compound  system  functional  remark  result
bare Ge(100), with buckled dimers (p(2×2))  C atom (bonded to H and 2 C, and to Ge of the surface) of intact adsorbed Pt(MeCp)Me3, coverage 0.78 per nm²  PBEsol ΔSCF on r2SCAN+rVV10 geometries  not checked against measurements; partly dissociated, with a bond stretched by over 18%; at best metastable, as a reacted form is lower  core-level C 1s binding-energy shift (relative to C bonded to H, 2 C and Pt in gaseous Pt(MeCp)Me3, 1.41, 1.43 and 2.33 Å from its heavy neighbours) -1.13 eV
hydroxylated monoclinic HfO2(-111) surface (2.3 terminal OH/nm², 2.3 bridging OH/nm²)  C atom (bonded to H, 2 C and Hf; one of 10 alike) of intact adsorbed HfCp2Cl2, surface concentration Γ = 0.76 nm⁻²  r2SCAN ΔSCF on r2SCAN+rVV10 geometries  not checked against measurements  core-level C 1s binding-energy shift (relative to C bonded to H, 2 C and Hf in gaseous HfCp2Cl2) -0.93 eV; initial-state part of the C 1s shift (relative to C bonded to H, 2 C and Hf in gaseous HfCp2Cl2) -0.03 eV; final-state (screening) part of the C 1s shift (relative to C bonded to H, 2 C and Hf in gaseous HfCp2Cl2) -0.90 eV
amorphous SiO2 surface with OH at an areal density of 4.1 nm⁻²  C atom (in a molecule with no bond to the surface; bonded to H, 2 C and Ru; one of 5 alike) of intact adsorbed RuCpEt(CO)2, surface concentration Γ = 0.69 nm⁻²  HSE06 ΔSCF on r2SCAN+rVV10 geometries  not checked against measurements; one small patch, and a learned potential made the glass; the surface is metastable, as it has a lower form  core-level C 1s binding-energy shift (relative to C bonded to H, 2 C and Ru in gaseous RuCpEt(CO)2) -0.59 eV
pristine AlN (10-10) facet  C atom (bonded to 2 F and C) of intact adsorbed hexafluorobutadiene, surface concentration Γ = 1.08 nm⁻²  PBEsol ΔSCF on r2SCAN+rVV10 geometries  not checked against measurements; at best metastable, as a reacted form is lower; less sure, as electrons probably drifted into a level that the hole pulls down  ΔEB(C 1s) relative to C coordinated by 2 F and one C in C4F6 gas -1.41 eV
pristine GaAs (110) facet  C atom (bonded to 3 H and C; one of 3 alike) of intact adsorbed GaEt3, surface concentration Γ = 0.74 nm⁻²  r2SCAN ΔSCF on r2SCAN+rVV10 geometries  not checked against measurements; at best metastable, as a reacted form is lower  ΔEB(C 1s) relative to C bound to 3 H and C in the free Ga(C2H5)3 molecule -1.20 eV; initial-state part of the C 1s shift (relative to C bonded to 3 H and C in gaseous GaEt3) 0.63 eV; final-state C 1s core-level shift contribution relative to the C bonded to 3 H and C in free GaEt3 molecules -1.83 eV
amorphous InGaZnO4 surface with OH at an areal density of 6.9 nm⁻²  C atom (in C4H13N2OSn; bonded to 3 H and N; C-N 1.46 Å; one of 2 alike) of the adsorbed product of the step O-Sn(NMe2)3* + H2O → O-Sn(NMe2)2(OH)* + HNMe2 (earlier: Sn(NMe2)4 binds at O-H and loses NMe2 as HNMe2), surface concentration Γ = 0.86 nm⁻²  r2SCAN ΔSCF on r2SCAN+rVV10 geometries  not checked against measurements; one small patch, and a learned potential made the glass; the surface is metastable, as it has a lower form; the product may have lower forms  C 1s XPS peak shift in binding energy, referenced to the C site bonded to 3 H and N in the gas-phase TDMASn precursor -1.33 eV; initial-state term of the carbon 1s core-level shift (CLS), taking carbon bonded to 3 H and N in an isolated Sn[N(CH₃)₂]₄ molecule as zero -0.55 eV; ΔEFS(C 1s) relative to C bonded to 3 H and N in gaseous Sn(NMe2)4 -0.78 eV
Cl-terminated Si(100)-(2×1) (one Cl per dimer atom)  C atom (in CH2; bonded to 2 H, and to 2 Si of the surface) of reacted CH2 (inserted into a surface Si-Si bond), surface concentration Γ = 0.85 nm⁻²  PBEsol ΔSCF on r2SCAN+rVV10 geometries  not checked against measurements; other products may be lower  ΔEB(C 1s) relative to C bound to 4 H in CH4(g) -1.72 eV
pristine TiN (100) facet  C atom (in C6H14N; bonded to H, N and 2 C; one of 2 alike) of the adsorbed product of the step SiH3(NiPr2) → SiH3* + NiPr2*, surface concentration Γ = 0.86 nm⁻²  RPBE ΔSCF on r2SCAN+rVV10 geometries  not checked against measurements; the product may have lower forms; the hole is probably overscreened in this small cell  core-level C 1s binding-energy shift (relative to C bonded to H, N and 2 C in gaseous SiH3(NiPr2), after adding the adsorbate-free surface's work function) -2.36 eV
bare θ-TaN(0001), ending in Ta  C atom (in C4H12NSi; bonded to 3 H and Si) of reacted SiMe3(NMe2) (split into C4H12NSi (on Ta), CH2 (on Ta) and H (on Ta)), surface concentration Γ = 1.12 nm⁻²  PBEsol ΔSCF on r2SCAN+rVV10 geometries  not checked against measurements; the surface is metastable, as it has a lower form; other products may be lower  core-level C 1s binding-energy shift (relative to C bonded to 3 H and Si in gaseous SiMe3(NMe2), after adding the adsorbate-free surface's work function) -0.52 eV
bare Pt(111)  C atom (bonded to 3 H and C) of intact adsorbed EtSH, coverage 0.94 per nm²  r2SCAN ΔSCF on r2SCAN+rVV10 geometries  not checked against measurements  core-level C 1s binding-energy shift (relative to C bonded to 3 H and C in gaseous EtSH, after adding the adsorbate-free surface's work function) -0.74 eV; initial-state part of the C 1s shift (relative to C bonded to 3 H and C in gaseous EtSH, after adding the adsorbate-free surface's work function) 1.38 eV; final-state (screening) part of the C 1s shift (relative to C bonded to 3 H and C in gaseous EtSH, after adding the adsorbate-free surface's work function) -2.12 eV
hexagonal boron nitride  C dopant on a B site adjacent to a Si dopant on a B site (C_B–Si_B), at the measured lattice, charge 0, atom: C with 3 N at 1.33 to 1.40 Å, part of the defect  r2SCAN ΔSCF  such values missed their lab check; less sure, as charge may have moved towards the hole  C 1s core-level binding energy shift relative to substitutional C on the N site in charge state -1 7.97 eV; final-state contribution to the C 1s core-level shift relative to C on the N site in charge state -1 -0.73 eV
clean NiSi(010) (Pnma setting, b the shortest axis)  C atom (bonded to 3 H and C) of intact adsorbed BuSH, surface concentration Γ = 0.89 nm⁻²  PBEsol ΔSCF on r2SCAN+rVV10 geometries  not checked against measurements; the thin slab distorts; the surface is metastable, as it has a lower form; at best metastable, as a reacted form is lower; the hole is probably overscreened in this small cell  core-level C 1s binding-energy shift (relative to C bonded to 3 H and C in gaseous BuSH, after adding the adsorbate-free surface's work function) -1.25 eV